First-principles data

Crystal, System, Theory, Remark, Magnitude of the difference between its faces' vacuum levels [eV]
"m-ZrO2 (111) slab in vacuum (P21/c, 3 cation layers)", with 4 H2O taken up on each face per 49 Å² cell, PBEsol on r2SCAN+rVV10 geometries, not checked against measurements; sensitive to the arrangement of H, 0.00
free-standing (001) slab of tetragonal (P42/nmc) Hf0.5Zr0.5O2 with 4 cation layers, "indexed on a 3.6 × 3.6 × 5.2 Å cell, Hf and Zr in alternate planes, with 2 H2O taken up on each face per 26 Å² cell", LDA on r2SCAN+rVV10 geometries, not checked against measurements; it may have no barrier to the lower form; sensitive to the arrangement of H; only metastable, 0.53